DFT results

Cu(001)–CaWO4(001) interface by r2SCAN+rVV10 with HSE06 band edges -> barrier height ΦBn 0.986 eV
TiAl(101) [P4/mmm] on CaO(100) [Fm-3m] by r2SCAN+rVV10 with HSE06 band edges (remark: this method failed a lab check: a barrier's change between two metals on one substrate) -> barrier height ΦBn 1.68 eV, barrier height ΦBp 3.64 eV
Sn(100)–CaF2(111) interface by r2SCAN+rVV10 with HSE06 band edges -> barrier height ΦBn 3.87 eV
Mo2C/GaP(110) metal-semiconductor junction by r2SCAN with HSE06 band edges (remark: this method failed a lab check: a barrier's change between two contacts on one III–V crystal; this method failed a lab check: a barrier's change between two nitrides or other such compounds on Si or Ge) -> barrier height ΦBn 1.13 eV, barrier height ΦBp 1.10 eV
Fm-3m Yb(110) on F-43m InSb(110) by r2SCAN+rVV10 with HSE06 band edges (remark: this method failed a lab check: a barrier's change between two metals on one substrate) -> barrier height ΦBn -0.194 eV, barrier height ΦBp 0.283 eV
Bi(0001) [R-3m] on BaF2(111) [Fm-3m], coincidence cell 2 by r2SCAN+rVV10 with HSE06 band edges (remark: this method failed a lab check: a barrier's change between two metals on one substrate) -> barrier height ΦBn 3.49 eV, barrier height ΦBp 5.35 eV
Al(111) [Fm-3m] on YTaO4(001) [P2/c] by r2SCAN+rVV10 with HSE06 band edges (remark: this method failed a lab check: a barrier's change between two metals on one substrate) -> barrier height ΦBn 0.877 eV, barrier height ΦBp 4.76 eV
Cu(110) [Fm-3m] on CdS(110) [F-43m] by r2SCAN+rVV10 with HSE06 band edges (remark: this method failed a lab check: a barrier's change between two metals on one substrate) -> barrier height ΦBn 0.286 eV, barrier height ΦBp 1.82 eV; vs measured: Cu on CdS: Schottky barrier for electrons = 0.5 eV (300 K, n-type, chemically prepared surface, photoelectric)
WB(001) [I4_1/amd] on InGaZnO4(11-20) [R3m] by r2SCAN+rVV10 with HSE06 band edges (remark: this method failed a lab check: a barrier's change between two metals on one substrate) -> barrier height ΦBn 0.423 eV, barrier height ΦBp 2.56 eV
WN(10-10) [P-6m2] on Ge3N4(10-10) [P31c] by r2SCAN+rVV10 with HSE06 band edges (remark: this method failed a lab check: a barrier's change between two metals on one substrate) -> barrier height ΦBn 1.72 eV, barrier height ΦBp 2.10 eV
V(110) [Im-3m] on Al2O3(100) [C2/m] by r2SCAN+rVV10 with HSE06 band edges (remark: this method failed a lab check: a barrier's change between two metals on one substrate) -> barrier height ΦBn 1.93 eV, barrier height ΦBp 4.71 eV
Pbam Y4C5(110) on I-42m Cu2HgSiTe4(110) by r2SCAN+rVV10 with HSE06 band edges (remark: this method failed a lab check: a barrier's change between two metals on one substrate) -> barrier height ΦBn 0.0825 eV, barrier height ΦBp 0.611 eV
VGe2/SiGe(001) metal-semiconductor junction by r2SCAN with HSE06 band edges -> barrier height ΦBn 0.685 eV, barrier height ΦBp 0.349 eV
Hf/InGaAs2(110) metal-semiconductor junction by r2SCAN with HSE06 band edges (remark: this method failed a lab check: a barrier's change between two contacts on one III–V crystal; this method failed a lab check: a barrier's change between two nitrides or other such compounds on Si or Ge) -> barrier height ΦBn -0.0524 eV, barrier height ΦBp 0.571 eV
NbSe2 contact to 1L-GaS by r2SCAN+rVV10 with HSE06 band edges (remark: this method failed a lab check: a barrier's change between two contacts, against spectra) -> barrier height ΦBn 2.02 eV, barrier height ΦBp 1.25 eV
PtIn2(110) [Fm-3m] on Rb2PtS2(011) [Immm] by r2SCAN+rVV10 with HSE06 band edges (remark: this method failed a lab check: a barrier's change between two metals on one substrate) -> barrier height ΦBn 1.55 eV, barrier height ΦBp 0.861 eV